- Nb4Ti5Al2Li4O25 (No. 1): HSEsol optical dielectric constant 4.39, lowest optical phonon frequency at Γ 59 1/cm, highest zone-centre vibrational frequency including the LO shift 1059 1/cm, max. principal BEC of Nb 9.61 e, highest principal index of refraction 2.12
- Ta2Sc2SrBa3O12 (No. 132): DFT (r2SCAN) optical dielectric constant 4.49, lowest optical phonon frequency at Γ 54 1/cm, highest zone-centre vibrational frequency including the LO shift 830 1/cm, average frequency of the IR-active modes 126 1/cm, smallest eigenvalue of the total (electronic + ionic) static dielectric tensor 44.3
- AlN (No. 216): DFT (r2SCAN) optical dielectric constant 4.25, lowest optical phonon frequency at Γ 665 1/cm, highest zone-centre vibrational frequency including the LO shift 913 1/cm, average frequency of the IR-active modes 665 1/cm; vs experiment: electronic permittivity 4.2 (zinc blende)